First-principles data

PBEsol predicts that Ga2InBN4 [Cm] has a formation enthalpy of -0.26 eV/atom.
r2SCAN predicts that tetragonal La2YAl3O9 [P4/mmm] has a formation enthalpy of -3.58 eV/atom.